Calculated properties

Task: estimate the RPBE result for LuIr₃B₂ (P6/mmm, no. 191) (remark: the lattice has imaginary phonons at 295 K in one or more functionals).
Answer: lattice parameter along the a axis 5.4612 Å and c-axis lattice parameter 3.1571 Å

Q: What does HSE06 give for polar orthorhombic (Pca21) Hf0.75Zr0.25O2 with uncompensated vacancies on 6.25% of the O sites (stress-free, one quasi-random Hf24Zr8O60 cell) (remark: not checked against measurements)?
A: The unit-cell edge length a is 5.241 Å, the unit-cell parameter b is 5.038 Å and the c-axis lattice parameter is 5.041 Å.

Q: What does r2SCAN+rVV10 give for cubic zinc-blende ZnO with 4.17% of the cations substituted by Na and 4.17% by Sc (stress-free, one quasi-random Zn44Na2Sc2O48 cell) (remark: not checked against measurements)?
A: The unit-cell edge length a is 4.566 Å.

Task: estimate the LDA result for rock salt AlN with B on 20.8% of the cation sites (stress-free, one quasi-random Al38B10N48 cell) (remark: not checked against measurements).
Answer: unit-cell edge length a 4.022 Å

Q: What does r2SCAN+rVV10 give for polar orthorhombic (Pca2_1) ZrO₂, La on 12.5% of cation sites, Ti on 6.25% of cation sites, compensating O vacancies on 3.12% of O sites (stress-free, one quasi-random Zr26La4Ti2O62 cell) (remark: not checked against measurements; the polar phase is strongly distorted)?
A: The unit-cell edge length a is 5.255 Å, the unit-cell parameter b is 5.154 Å and the c-axis lattice parameter is 5.156 Å.

Task: estimate the r²SCAN result for HfO₂ (Pca2₁) ((001) film at +3% biaxial strain) (remark: not checked against measurements).
Answer: unit-cell edge length a 5.404 Å, unit-cell parameter b 5.181 Å and c-axis lattice parameter 4.986 Å

Task: estimate the PBEsol result for a (100)-oriented TiO₂/HfO₂ superlattice in the rutile structure (2 and 1 cation planes in turn, stress-free, space group Pnn2, the ideal rutile cell's axes) (remark: not checked against measurements; the rutile cell can't hold a distortion that may lower it).
Answer: unit-cell edge length a 4.666 Å, b lattice parameter 4.664 Å, c-axis lattice constant 3.070 Å and formula-unit volume 33.40 Å^3

Task: estimate the PBEsol result for rock salt ZnO with Cd on 25% of the cation sites (stress-free, one quasi-random Zn36Cd12O48 cell) (remark: not checked against measurements).
Answer: unit-cell edge length a 4.386 Å

Q: What does r²SCAN give for (Ca, O)-codoped zb-Al₀.₆₇Sc₀.₃₃N (Ca on 2.08% of cation sites, O on 2.08% of anion sites) (stress-free, one quasi-random Al31Sc16CaN47O cell) (remark: not checked against measurements)?
A: The unit-cell edge length a is 4.553 Å.

Q: What does r²SCAN give for layered hexagonal Al₀.₇₅Sc₀.₂₅N alloyed with Ga (8.33% of the cation sublattice), flat layers imposed (clamped to the wurtzite phase's (0001) plane at -2% biaxial strain, one quasi-random Al32Sc12Ga4N48 cell) (remark: not checked against measurements)?
A: The unit-cell edge length a is 3.162 Å and the c-axis lattice parameter is 4.657 Å.

Q: What does PBEsol give for (Li, Ga) co-doped layered hexagonal ZnO with 4.17% Li and 4.17% Ga on the cation sites, layers held flat (stress-free, one quasi-random Zn44Li2Ga2O48 cell) (remark: not checked against measurements)?
A: The unit-cell edge length a is 3.405 Å and the c-axis lattice parameter is 4.470 Å.

Q: What does LDA give for GaN:Zn,O (rock salt, Zn cation fraction 4.17%, O anion fraction 4.17%) (stress-free, one quasi-random Ga46Zn2N46O2 cell) (remark: not checked against measurements)?
A: The unit-cell edge length a is 4.186 Å.

Q: What does LDA give for perovskite SrTiO3 with 3 Ba for Sr in 4 formula units (lowest arrangement found, (001) film at -2% biaxial strain, space group P4mm, pseudocubic axes a ≤ b) (remark: not checked against measurements; for one orientation of the dopants)?
A: The unit-cell edge length a is 3.846 Å, the b lattice parameter is 3.846 Å, the c-axis lattice constant is 4.026 Å, the formula-unit volume is 59.55 Å^3 and the average bond angle at the anions bridging octahedra is 174.1 °.

Task: estimate the r²SCAN result for the wurtzite polymorph of Zn₀.₆₇Mg₀.₃₃O missing 4.17% of its lattice oxygen with the resulting vacancies uncompensated (stress-free, one quasi-random Zn32Mg16O46 cell) (remark: not checked against measurements).
Answer: unit-cell edge length a 3.229 Å and c-axis lattice parameter 5.127 Å

Q: What does LDA give for a Ruddlesden-Popper Sr₂TiO₄ supercell (4 f.u.) in which Sn replaces 1 of the Ti atoms (stress-free, space group P4/m, the ideal Ruddlesden-Popper cell's axes a ≤ b) (remark: not checked against measurements)?
A: The unit-cell edge length a is 3.869 Å, the b lattice parameter is 3.869 Å, the c-axis lattice constant is 12.449 Å, the formula-unit volume is 93.18 Å^3 and the average bond angle at the anions bridging octahedra is 174.2 °.

Task: estimate the r2SCAN+rVV10 result for a rock-salt MgO supercell with 8 of its 16 Mg atoms replaced by Ca (one quasi-random cell, stress-free, space group P1, pseudocubic axes a ≤ b ≤ c) (remark: not checked against measurements).
Answer: unit-cell edge length a 4.514 Å, b lattice parameter 4.515 Å, c-axis lattice constant 4.516 Å, formula-unit volume 23.01 Å^3 and maximum absolute deviation of the lattice angles α, β, γ from 90° 0.3 °